Computed values

Formula	Symmetry	Case	Theory	Transverse speed of sound in a polycrystal [km/s]	Elastic Debye temperature [K]	measured
Ga2SSe	Cm, No. 8	-	rev-vdW-DF2	1.947	225.1	-
LaRuMnSi2	C2	-	MACE-MPA-0 (machine-learned potential)	2.929	371.6	-
face-centered cubic zirconium	-	-	DFT-r2SCAN	2.315	270.4	Zr (P63/mmc): transverse speed of sound 2.25 km/s (polycrystal, 293 K); Zr (phase not stated): Debye temperature 290 K (5 K, calorimetric)
Co2GaIr2MgTi2	P-4m2, No. 115	-	DFT-PBEsol	2.501	352.5	-
Co2P (dicobalt phosphide)	Fm-3m, No. 225	-	DFT (LDA)	4.035	606.9	-
CFe2SnW	P4/mmm, No. 123	in the Fe2CrCSn lattice	DFT-r2SCAN	3.288	472.3	-
BaSiZn2	P63/mmc, No. 194	-	DFT-PBEsol	1.895	223.6	-
TlAuCdS2	P2/c	-	DFT (LDA)	1.066	125.1	-
In4Sb2SeSn	Aem2, No. 39	-	PET-OMAD-S (machine-learned potential)	1.677	173.6	-
Co2Si2V	I4/mmm, No. 139	in the Co2ZrSi2 lattice	DFT-r2SCAN	3.217	452.1	-
Co8MoNb2Ta	P3m1, No. 156	-	DFT-PBEsol	3.218	467.1	-
In4GaP4As	I-4m2	-	DFT-r2SCAN	2.751	311.6	-
Cd3Se2Te2Zn	Pm, No. 6	ordered P1 structure with 58% unlike-atom pairs	Stillinger-Weber (force field)	2.107	226.9	-
Ni5Al3	P3m1	-	DFT-PBEsol	2.962	433.4	-
Cu2InAlSe4	Ama2	-	PET-OMat-S (machine-learned potential)	2.097	243.5	-
InGa3AsP3	Amm2	-	DFT-r2SCAN	3.192	375.4	-